{"compound": "tetragonal LaOCl", "space_group": "P4/nmm", "method": "r2SCAN", "vibrational contribution to the free energy at 50 K [meV per atom]": 41, "vibrational contribution to the free energy at 100 K [meV per atom]": 38, "vibrational contribution to the free energy at 200 K [meV per atom]": 22, "vibrational contribution to the free energy at 298 K [meV per atom]": -3, "vibrational contribution to the free energy at 600 K [meV per atom]": -122, "vibrational contribution to the free energy at 1000 K [meV per atom]": -338}
{"compound": "TaN", "space_group": "I41md", "system": "T/K = 600", "method": "r2SCAN", "third- to second-order force ratio F3/F2 in percent at classical thermal displacements": 12, "percent of heat-carrying phonon scattering due to four-phonon processes": 35, "coherence contribution to lattice thermal conductivity in percent": 0.00}
{"compound": "Sc6As5S", "space_group": "C2/m", "method": "r2SCAN", "Tc using a Morel–Anderson pseudopotential μ* of 0.10 [K]": 0.00, "Tc using a Morel–Anderson pseudopotential μ* of 0.16 [K]": 0.00}
{"compound": "SrCaFe2As2F2", "space_group": "P4mm", "system": "T/K = 600", "method": "r2SCAN", "lattice contribution to the thermal conductivity parallel to a [W/m-K]": 2.9, "lattice thermal conductivity along the b axis [W/m-K]": 2.9, "κph ∥ c [W/m-K]": 1.8}
{"compound": "TlSbTe2", "space_group": "R-3m", "method": "r2SCAN+rVV10", "theoretical spin-orbit-corrected direct band-gap energy [eV]": 0.07}
{"compound": "Ca2Nb2O7", "space_group": "Fd-3m", "method": "r2SCAN", "volumetric elastic modulus [GPa]": 155}
{"compound": "rock-salt YN", "space_group": "Fm-3m", "method": "r2SCAN", "gravimetric heat capacity (T = 300 K) [J/g·K]": 0.409}
{"compound": "BiMgO(AsO4)", "space_group": "P-1", "system": "CB electrons", "method": "r2SCAN + spin-orbit coupling", "thermopower S with 1e+18 carriers/cm³ at 600 K [μV K⁻¹]": -715, "thermopower S with 1e+19 carriers/cm³ at 600 K [μV K⁻¹]": -517, "thermopower S with 1e+20 carriers/cm³ at 600 K [μV K⁻¹]": -320, "thermopower S with 1e+21 carriers/cm³ at 600 K [μV K⁻¹]": -132}
{"compound": "SrMnAsF", "space_group": "P4/nmm", "method": "r2SCAN", "rms vibrational amplitude of strontium along a single axis at T = 0 K [Å]": 0.042, "rms vibrational amplitude of manganese along a single axis at T = 0 K [Å]": 0.046, "rms vibrational amplitude of arsenic along a single axis at T = 0 K [Å]": 0.042, "rms vibrational amplitude of fluorine along a single axis at T = 0 K [Å]": 0.062}
{"compound": "Ca3SiO", "space_group": "Pnma", "method": "r2SCAN", "average on-site IFC (Ca) [N/m]": 96, "average on-site IFC (Si) [N/m]": 67, "average on-site IFC (O) [N/m]": 122}
{"compound": "CuInSiSe4", "space_group": "I-4", "method": "r2SCAN+rVV10", "largest phonon frequency in the Brillouin zone [cm⁻¹]": 439, "highest zone-centre LO frequency [cm⁻¹]": 432, "mean phonon frequency [cm⁻¹]": 173, "θD (from mean phonon frequency) [K]": 332, "widest phononic band gap [cm⁻¹]": 132, "ZPE [meV per atom]": 32.2}
{"compound": "GaAl3P4", "space_group": "P-43m", "system": "holes", "method": "PBEsol on HSE06 bands + spin-orbit coupling", "carrier drift mobility (300 K) [cm2/V·s]": 120, "weighted carrier mobility at 300 K [cm2/V·s]": 200, "diffusion coefficient D at 300 K [cm²/s]": 3.1, "momentum scattering time (300 K) [fs]": 45, "acoustic phonon contribution to resistivity (to the nearest 5%)": 30, "transport effective mass at 300 K [m₀]": 0.64}